{"formula": "AgCuZnSiTe₄", "sg": "I4̄", "xc": "r2SCAN+rVV10", "shear modulus [GPa]": 21.3, "Young's modulus [GPa]": 56.7, "Poisson ratio": 0.33, "density [g/cm³]": 5.80, "hydrostatic bulk modulus [GPa]": 54.9, "universal anisotropy index": 0.71}
{"formula": "PtGeTe", "sg": "Pca2₁", "xc": "DFT-r2SCAN", "shear modulus [GPa]": 72.0, "Young's modulus [GPa]": 180, "Poisson ratio": 0.25, "density [g/cm³]": 10.5, "hydrostatic bulk modulus [GPa]": 119, "universal anisotropy index": 0.25}